Computed values

Formula; System; Theory; Remark; Core-level Mg 2p3/2 binding energy (from the vacuum level of the adsorbate-free surface, calibrated to one measured line) [eV]
pristine MgO (100) facet; "surface Mg atom (bonded to H and 5 O; level with the adsorbate-free surface's top heavy atom; one of 2 alike) beside intact adsorbed SiH3(NMe2), coverage 0.71 per nm²"; PBEsol ΔSCF on r2SCAN+rVV10 geometries; "its lab check passed, but had no case like this; its calibration, in a metal, may not carry over"; 53.53